First-principles data

HfO₂ (polar orthorhombic, No. 29) doped with Ga and Nb on 12.5% and 12.5% of the cation sites respectively, zero external stress, single Hf₂₄Ga₄Nb₄O₆₄ SQS cell, concerted ferroelectric switching via tetragonal geometry; DFT-LDA (remark: the same calculation in r2SCAN+rVV10 missed its lab check; the tetragonal structure is distorted; real films switch at far lower fields); theoretical intrinsic coercivity from the steepest slope of the polarization-reversal path, forward: 9.3 MV/cm; intrinsic E_c from the steepest slope of the path (backward): 14.2 MV/cm
gas-phase dissociative ionization e⁻ + W(NtBu) → W⁺ + NtBu + 2 e⁻; PBE0-D3(BJ)//ωB97X-D3(BJ) (remark: not checked against measurements); thermodynamic threshold (T = 0 K): 12.78 eV
reaction MoCl₅(gas) + 5/4 N₂H₄(gas) ⟶ Mo(solid) + 5/4 N₂(gas) + 5 HCl(gas); r2SCAN+rVV10//rev-vdW-DF2 (remark: this method missed its lab check, putting depositions too far uphill); reaction energy without zero-point or thermal corrections: 0.70 eV; reaction Gibbs energy at 200 °C with all gaseous species at partial pressures of 1 bar: -2.39 eV; reaction Gibbs energy at 300 °C with all gaseous species at partial pressures of 1 bar: -2.92 eV; reaction Gibbs energy at 400 °C with all gaseous species at partial pressures of 1 bar: -3.44 eV
gas-phase reaction BiEt3 → BiHEt2 + C2H4; ωB97M-V//PBE0-D3(BJ) (remark: not checked against measurements); reaction enthalpy at 298 K: 103.8 kJ mol⁻¹; Δ_rG (298 K, 1 bar): 55 kJ mol⁻¹; Δ_rG (500 K, 1 bar): 21 kJ mol⁻¹; Δ_rG (700 K, 1 bar): -13 kJ mol⁻¹
Ni (Fm-3m), vacancy of Ni, in the lowest form on its migration path; RPBE (remark: this method missed its lab check); relaxation volume ΔV_rel: -3.9 Å³
Si(100)-(2×1) surface with every surface dimer terminated by one Br per atom, etch step Br2(g) → Br (held as an anion, near the surface but with no covalent bond to it) + Br (on its neighbour Si and the site's own Si), with the surface's Si-Si (the named bond) parted (the first reaction of Br2 near the Si-Si back bond of (*Si)2SiBr2; once the site has reacted with 1 Br2), lateral cell area of 1.18 nm²; r2SCAN+rVV10 (remark: includes the strain of a crowded layer; one ligand starts as a bridge to another atom); Br···Br separation in the transition state, a bond that is broken: 2.34 angstrom; lower limit of the imaginary vibrational frequency at the transition state: 55 cm^-1
amorphous-phase InGaZnO₄, O atom (bonded to 1 Ga and 2 Zn; 3.77 Å from the defect) at an O vacancy (charge +2; the missing O was bonded to 2 In and 1 Zn; nearest metals In at 1.9 Å, In at 2.3 Å, Zn at 2.4 Å, Ga at 3.4 Å and Ga at 3.5 Å); HSE06 on r2SCAN geometries (remark: such values missed their lab check; a learned potential made the glass; includes a lasting rearrangement of the glass); NQCC C_Q for ¹⁷O: 4.89 MHz
initially unpassivated copper (100) surface with iodine adsorbed to an areal density of 7.9 atoms/nm², lateral cell area of 1.01 nm²; rev-vdW-DF2//r2SCAN+rVV10 (remark: a rebuilt layer, which a real surface needn't reach; r2SCAN+rVV10 missed its lab check on level shifts); work function (WF): 5.10 eV; change in work function from the unmodified surface: 0.34 eV
SiH(CH₃)₂* on Ir(111); optB88-vdW//rev-vdW-DF2 (remark: the same calculation in rev-vdW-DF2 missed its lab check; some starts fell apart, so it may be short-lived); energy of formation from CH₄(g), SiH₄(g) and H₂(g): -0.89 eV
Ti₅Si₃ (#193), Wᵢ diffusion; PBEsol on r2SCAN geometries (remark: not checked against measurements); diffusion barrier along [001]: 0.83 eV; migration energy for three-dimensional diffusion: 3.06 eV; formation energy of the highest transition state for W migration, referenced to bulk W: 3.69 eV; E_int − E_min, with E_int for the true interstitial and E_min for the lowest-energy form, on a host site: 0.31 eV; migration barrier for purely interstitial diffusion, without occupying a host lattice site: 0.52 eV
gaseous ZrCp2Me2; PBE0-D3(BJ); total dipole moment: 1.80 D; HOMO level: -6.81 eV; calculated HOMO-LUMO separation: 5.77 eV; zero-point correction: 627.3 kJ mol⁻¹; absolute entropy at 298 K (standard state): 487 J/(mol K); harmonic wavenumber of the strongest infrared band: 819 cm^-1
gas-phase dissociative electron attachment e⁻ + Ti(NCO)(OMe)3 → Ti(NCO)(OMe)2⁻ + OCH3; B2GP-PLYP-D3(BJ)//ωB97X-D3(BJ) (remark: not checked against measurements; a ground state's spin is unsure); thermodynamic threshold (T = 0 K): 3.60 eV
amorphous In-Ga-Zn oxide (In:Ga:Zn = 3:1:1), O atom (bonded to 3 In; 3.00 Å from the defect) at an O vacancy holding one H (charge -1; as H on metal; the missing O was bonded to 2 In and 1 Zn; nearest metals In at 1.6 Å, In at 2.1 Å, In at 2.2 Å, Zn at 2.6 Å and Zn at 3.1 Å); DFT (r2SCAN) (remark: not checked against measurements; a learned potential made the glass; it may ionize in a larger cell; metals trap two of the electrons, and in HSE06 such forms are almost never as stable as charge +1; without the cell's charged background, about 0.2 eV higher per unit of positive charge; with the core hole its sign may differ); initial-state contribution to the O 1s binding energy shift from the average over O atoms in the defect-free film: -0.44 eV; initial-state chemical shift of the O 1s XPS binding energy from the same atom's defect-free value: 0.08 eV
the gas-phase reaction Cd(NEt2)2 → CdH(NEt2) + EtN=CHMe; ωB97M(2)//PBE0-D3(BJ) (remark: not checked against measurements); reaction enthalpy at 298 K: 58.3 kJ mol⁻¹
gas-phase dissociation GaMe2(PH3) → GaMe(PH3) + CH3; ωB97M-V//ωB97X-D3(BJ) (remark: not checked against measurements); BDE at 0 K: 1.49 eV
Al-doped rutile TiO₂ with 2 Al replacing Ti and 1 O vacancy per 8 formula units, lowest-energy config. found, (110) film strained to match RuO₂, s.g. Cm, ideal rutile axes a ≤ b; PBEsol on r2SCAN+rVV10 geometries (remark: this method missed its lab check); high-frequency dielectric constant along a: 5.69; ε_∞ (E ∥ b): 5.69; high-frequency dielectric constant along c: 6.34
Si(001)-(2×1) with no spectator adsorbates around the reaction site, reaction SiH2* → SiH* + H* (decomposition of an adsorbed fragment; the group's H moves to a surface Si atom that is bonded to its site) bridging neighbouring atoms of two dimers in one row (Ge and Ge), 2.36 nm² slab cell; HSE06-D3(BJ)//r2SCAN+rVV10 (remark: not checked against measurements); reaction energy into the product at the optimal site identified: -0.46 eV
Ta₄N₃ (#139), W impurity, ordered compound, chemical-potential bounds set by the pure elements or by vacancy formation energy reaching zero, other compounds ignored; DFT (r2SCAN) (remark: not checked against measurements); equilibrium interstitial diffusion activation energy Q in the Ta-rich limit, measured from its lowest-energy site: 10.55 eV; equilibrium interstitial diffusion activation energy Q in the N-rich limit, measured from its lowest-energy site: 10.83 eV
gas-phase dissociative ionization e⁻ + GaMe(NH3) → Ga(NH3) + CH3⁺ + 2 e⁻; ωB97M-V//ωB97X-D3(BJ) (remark: not checked against measurements); thermodynamic threshold (T = 0 K): 12.38 eV
Ru(0001) (clean surface), reaction CoCp(CO)2 → C7H4CoO2* + H* (by C-H scission; CoCp(CO)2 = dicarbonyl(cyclopentadienyl)cobalt) at a full inhibitor layer of butanethiol (bound by BuSH → C4H9S* + ½ H2; 5.7 per nm²), lateral cell area: 1.57 nm²; optB88-vdW//r2SCAN+rVV10 (remark: not checked against measurements; the inhibitors move aside, over an unknown barrier); adsorbed-product state energy with respect to the isolated reactants: 2.11 eV
substitutional N on the O site in amorphous In-Ga-O (In:Ga = 1:1), at an O position whose bonds measured 1.84 and 1.86 Å to Ga and 2.08 Å to In before the defect was introduced; HISS (remark: a learned potential made the glass; not checked against measurements, and a related check on crystals missed; a single hole may be bound too weakly; one site in one model); (0/+1) level's depth below the conduction band minimum: 1.02 eV; (-1/0) level's depth below the conduction band minimum: 0.68 eV; (0/+1) level relative to the valence band maximum: 2.60 eV; (-1/0) level relative to the valence band maximum: 2.93 eV
second intermediate in the aqueous cleavage of the B-O bond of B(OH)2-OSi(OH)3 (a cluster model of borosilicate glass) by NH2OH (by its O), 3 further explicit waters, etchant at 1 mol/L, associative path; at this point: adduct; B3LYP-D4/C-PCM; d(B–O) for the bond to the leaving group: 1.640 angstrom
the reaction CoCp(CO)2* → Co(cyclo[CCHCHCHCH])(CO)2* + H* on Si-terminated CoSi2(111); optB88-vdW//rev-vdW-DF2 (remark: this method puts whole depositions too far uphill); Δ_rE for separately adsorbed species: 0.01 eV
bond scission of adsorbed CH₂CHCHC that gives CHCHCHC* and H* on tungsten (110); harmonic transition-state theory on r2SCAN+rVV10//rev-vdW-DF2 (remark: the same calculation in rev-vdW-DF2 missed its lab check on barriers); lg(k_fwd/s⁻¹) at 200 °C: 11.4; lg(k_fwd/s⁻¹) at 300 °C: 11.7; lg(k_fwd/s⁻¹) at 400 °C: 12.0; log10(k_rev/s⁻¹) at 300 °C, per site at unit coverages: 2.7